{"formula": "Li+Sc co-substituted rocksalt ZnO (cation-site fractions: 4.17% Li, 4.17% Sc)", "case": "cell and ions relaxed to zero stress, single Zn44Li2Sc2O48 SQS cell", "xc": "r²SCAN+rVV10", "effective coordination number of zinc": 5.9, "average length of bonds to Zn [angstrom]": 2.125, "effective coordination number of scandium": 6.0, "average length of bonds to Sc [angstrom]": 2.108, "effective coordination number of lithium": 5.8, "average length of bonds to Li [angstrom]": 2.172}
{"formula": "layered hexagonal ZnS alloyed with Mg (8.33% of the cation sublattice), flat layers imposed", "case": "cell and ions relaxed to zero stress, single Zn44Mg4S48 SQS cell", "xc": "r²SCAN+rVV10", "effective coordination number of zinc": 3.4, "average length of bonds to Zn [angstrom]": 2.306, "effective coordination number of magnesium": 4.5, "average length of bonds to Mg [angstrom]": 2.487, "effective coordination number of sulfur": 3.4, "average length of bonds to S [angstrom]": 2.319}